gold copper oxide (AuCuO₂) in No. 166 was studied in GGA-PBEsol (remark: doubtful: the cell is unstable against strain in DFT), where its elastic stiffness constant C11 equals 45.98 GPa, its elastic stiffness constant C12 equals 227.3 GPa, its elastic stiffness constant C13 equals 114.0 GPa, its elastic stiffness constant C33 equals 236.3 GPa and its elastic stiffness constant C44 equals 5.11 GPa. Within SevenNet-l3i5 (machine-learned potential), copper(II) hexafluorotitanate in No. 163 is found to have an elastic stiffness constant C11 of 60.89 GPa, an elastic stiffness constant C12 of 17.59 GPa, an elastic stiffness constant C13 of 25.32 GPa, an elastic stiffness constant C33 of 98.07 GPa and an elastic stiffness constant C44 of -30.66 GPa. Within PET-MAD-S 1.6 (machine-learned potential), Ga₂AlN₂Sb in No. 156 is found to have an elastic stiffness constant C11 of 207.7 GPa, an elastic stiffness constant C12 of 91.48 GPa, an elastic stiffness constant C13 of 5.61 GPa, an elastic stiffness constant C33 of 119.2 GPa and an elastic stiffness constant C44 of -0.51 GPa. YRu2Li3 in P6/mmm was studied in PET-OMat-S (machine-learned potential), where its elastic stiffness constant C11 equals 87.89 GPa, its elastic stiffness constant C12 equals 126.3 GPa, its elastic stiffness constant C13 equals 31.11 GPa, its elastic stiffness constant C33 equals 105.5 GPa and its elastic stiffness constant C44 equals 28.10 GPa. RuNi₃SiGe in No. 187 was studied in PET-OMat-S (machine-learned potential), where its elastic stiffness constant C11 equals 133.5 GPa, its elastic stiffness constant C12 equals 363.8 GPa, its elastic stiffness constant C13 equals 115.6 GPa, its elastic stiffness constant C33 equals 291.1 GPa and its elastic stiffness constant C44 equals 3.10 GPa. Within PET-OMat-S (machine-learned potential), intermetallic Pd₄AgCuAl₂ in No. 166 is found to have an elastic stiffness constant C11 of 208.2 GPa, an elastic stiffness constant C12 of 132.3 GPa, an elastic stiffness constant C13 of 111.2 GPa, an elastic stiffness constant C33 of 184.2 GPa and an elastic stiffness constant C44 of 17.55 GPa. Within SevenNet-l3i5 (machine-learned potential), intermetallic PdNiSn in No. 129 (remark: doubtful: the cell is unstable against strain in DFT) is found to have an elastic stiffness constant C11 of 164.3 GPa, an elastic stiffness constant C12 of 122.2 GPa, an elastic stiffness constant C13 of 120.1 GPa, an elastic stiffness constant C33 of 213.5 GPa and an elastic stiffness constant C44 of -27.22 GPa. intermetallic SrMgPt₄Sn₂ in No. 166 was studied in SevenNet-l3i5 (machine-learned potential), where its elastic stiffness constant C11 equals 133.2 GPa, its elastic stiffness constant C12 equals 115.3 GPa, its elastic stiffness constant C13 equals 52.64 GPa, its elastic stiffness constant C33 equals 88.11 GPa and its elastic stiffness constant C44 equals 17.45 GPa. Within PET-OMAD-S (machine-learned potential), YPd4Cu2Ga in R-3m is found to have an elastic stiffness constant C11 of 202.4 GPa, an elastic stiffness constant C12 of 123.5 GPa, an elastic stiffness constant C13 of 100.2 GPa, an elastic stiffness constant C33 of 166.1 GPa and an elastic stiffness constant C44 of 16.60 GPa. intermetallic Pd₄CuIn₅ in No. 156 was studied in PET-OMat-S (machine-learned potential), where its elastic stiffness constant C11 equals 87.66 GPa, its elastic stiffness constant C12 equals 53.80 GPa, its elastic stiffness constant C13 equals 78.84 GPa, its elastic stiffness constant C33 equals 118.2 GPa and its elastic stiffness constant C44 equals -160.6 GPa. Within GGA-PBEsol, Pt3Sn in Fm-3m (remark: doubtful: the cell is unstable against strain in DFT) is found to have an elastic stiffness constant C11 of 198.6 GPa, an elastic stiffness constant C12 of 234.9 GPa and an elastic stiffness constant C44 of 77.90 GPa. Within MACE-MPA-0 (machine-learned potential), platinum cobalt nickel germanide (Pt₂CoNiGe₂) in No. 115 is found to have an elastic stiffness constant C11 of 219.4 GPa, an elastic stiffness constant C12 of 158.0 GPa, an elastic stiffness constant C13 of 154.4 GPa, an elastic stiffness constant C33 of 262.1 GPa and an elastic stiffness constant C44 of -54.27 GPa. Within GGA-PBEsol, intermetallic CoAl₂ in No. 139 (remark: doubtful: differences from other cells or methods may come from unequal k-meshes, smearings or other settings) is found to have an elastic stiffness constant C11 of 186.7 GPa, an elastic stiffness constant C12 of 156.5 GPa, an elastic stiffness constant C13 of 117.8 GPa, an elastic stiffness constant C33 of 210.6 GPa and an elastic stiffness constant C44 of 148.6 GPa. intermetallic MnCo₂Mg₃ in No. 123 was studied in HSE (remark: doubtful: the run may have ended in a false, metastable or unconverged electronic or spin state), where its elastic stiffness constant C11 equals -191.0 GPa, its elastic stiffness constant C12 equals -48.94 GPa and its elastic stiffness constant C13 equals 65.57 GPa. Ba9Ge4O in I4/m was studied in SevenNet-0 (machine-learned potential), where its elastic stiffness constant C11 equals 30.63 GPa, its elastic stiffness constant C12 equals 16.38 GPa, its elastic stiffness constant C13 equals 18.81 GPa, its elastic stiffness constant C33 equals 40.51 GPa and its elastic stiffness constant C44 equals 12.48 GPa. Within SevenNet-0 (machine-learned potential), BaSrRu2O6 in P3m1 is found to have an elastic stiffness constant C11 of 87.53 GPa, an elastic stiffness constant C12 of 34.13 GPa, an elastic stiffness constant C13 of 20.28 GPa, an elastic stiffness constant C33 of 141.0 GPa and an elastic stiffness constant C44 of -8.01 GPa.